DFT results

In the lab, Sb2S3 (Pnma) shows a density of 4.562 g/cm³ (orthorhombic, 298 K). When stibnite Sb2S3 [Pnma] is calculated with r2SCAN+D4, the density is 4.53 g/cm³ and the energy above competing phases is -65 meV/atom.

When Y3AlC [Pm-3m, No. 221] is calculated with DFT-r2SCAN, the density is 4.35 g/cm³, the energy above competing phases is -92 meV/atom, the cohesive energy is 5.25 eV/atom and the states at Fermi level is 0.09 per eV per atom.